Compound; Space group; Theory; Θ_D (elastic) [K]
RuRhPt2; P4/mmm; PBEsol; 397.8